At the DFT (LDA) level, Cd2HgO3 [R-3m, no. 166] shows a density of states within about 0.2 eV of the Fermi level of 0.153 states/eV per atom.
At the SevenNet-0 (machine-learned potential) level, a Se(Pb) (q = 0) center (site 2 of 2) in Pb3SSe2 [C2/c, no. 15] (36 atoms per supercell, pure elements as reference) shows a formation energy of 1.72 eV.
At the DFT (LDA) level, Zn substituting for Al (next to 6 Cu) in TiCu7Al5 [C2] (1 in 10) shows a density of states within about 0.4 eV of the Fermi level of 0.391 states/eV per atom.
According to HSE06+D3(BJ), a Se(S) (q = 0) center (site 2 of 2) in Mo2S2SeTe [P-6m2, no. 187] (periodic cell with 36 atoms) has a calculated widest gap near the Fermi level of 0.732 eV and a calculated gap between filled and empty levels of 0.732 eV.
According to DFT (PBEsol), a Ti(Cr) center (site 2 of 2) in chromium aluminium carbide [R3m, no. 160] (1-in-14 replacement) has a density of states within about 0.4 eV of the Fermi level of 0.817 states/eV per atom.
At the DFT (PBEsol) level, MnPtFe10 [P1] (remark: doubtful) shows a formation energy of -0.02 eV per atom.
At the r2SCAN+SOC level, a Sb(Mo) center in Al5Mo [C2/c, no. 15] (1-in-6 replacement) (remark: doubtful: it includes the strain energy of another functional's geometry) shows a substitution energy of 4.72 eV.
At the r2SCAN+D3(BJ)-ATM level, the (110) surface of VNbO4 [C2/c] (8.8 Å film) shows a surface energy of 1.41 J/m².